First-principles data

| Crystal | Space group | System | expt. | Theory | Remark | Result |
|---|---|---|---|---|---|---|
| MoCoSi | P-62m | +0.75% uniaxial strain along [11-20] | - | GGA-PBE | - | DOS within ~0.2 eV of EF 1.104 states/eV per atom; strain energy 0.570 meV atom⁻¹; axial stress under uniaxial loading (tensile positive) 1.995 GPa |
| PdAl | R-3m | - | - | r²SCAN | - | DOS within ~0.2 eV of EF 0.265 states/eV per atom; ⟨vF⟩ 10.12 10⁵ m/s; Hill-averaged shear modulus GH 58.06 GPa; VRH-averaged elastic modulus E 155.1 GPa; elastic stiffness coefficient c11 225.8 GPa; elastic stiffness coefficient c12 113.3 GPa |
| RuCoRh | I4mm | - | - | GGA-PBE | - | DOS within ~0.2 eV of EF 1.287 states/eV per atom; ⟨vF⟩ 3.749 10⁵ m/s; spin polarisation in the vicinity of the Fermi level -2.27 %; maximum site-projected spin moment 0.832 μB |
| Rb2AuGaH6 | Fm-3m | - | - | GGA-PBE | - | DOS within ~0.2 eV of EF 0.146 states/eV per atom |
| Ta2NbMoP4 | P3m1 | +3% biaxial strain in the (0001) plane | - | GGA-PBEsol | - | DOS within ~0.2 eV of EF 0.287 states/eV per atom; strain energy 23.85 meV atom⁻¹; average in-plane stress (tensile positive) 8.289 GPa |
| VSn3S8 | - | sheet | - | GGA-PBE | doubtful: a missing or small moment may come from starting with too little spin, or none | DOS within ~0.2 eV of EF 0.508 states/eV per atom |
| IrCo2Ni | P4/mmm | at 12 GPa | - | GGA-PBE | - | DOS within ~0.2 eV of EF 1.501 states/eV per atom; ⟨vF⟩ 2.636 10⁵ m/s; spin polarisation in the vicinity of the Fermi level -31.07 %; maximum site-projected spin moment 1.404 μB |
| Ti3Pd3Ga2B | Amm2 | on the lattice of Ti3Ni3Ga2B | - | GGA-PBE | - | DOS within ~0.2 eV of EF 0.611 states/eV per atom |
| Zr2Nb3N5 | R-3m | - | - | GGA-PBE | - | DOS within ~0.2 eV of EF 0.436 states/eV per atom |
| FeBr2 (iron(II) bromide) | P-3m1 | on the lattice of FeCl2 | unstrained FeBr2 (CdI2 type, P-3m1): ordered moment 4.4 μB (for Fe, extrapolated to 0 K) | GGA-PBE | - | DOS within ~0.2 eV of EF 0.671 states/eV per atom; ⟨vF⟩ 1.696 10⁵ m/s; spin polarisation in the vicinity of the Fermi level -99.89 %; maximum site-projected spin moment 3.429 μB |
| Mn3Ga | Pm-3n | - | Mn3Ga (D0_22, I4/mmm): ordered moment 3.29 μB (for Mn, 2b site, total magnitude, tilted 21 deg from c-axis, neutron diffraction) | GGA-PBEsol | - | DOS within ~0.2 eV of EF 1.427 states/eV per atom; spin polarisation in the vicinity of the Fermi level 31.77 %; maximum site-projected spin moment 0.292 μB |
| Ge5Si2C | P3m1 | -3% uniaxial strain along [11-20] | - | GFN1-xTB (tight binding) | - | DOS within ~0.2 eV of EF 0.133 states/eV per atom; strain energy -6.447 meV atom⁻¹; axial stress under uniaxial loading (tensile positive) 0.638 GPa |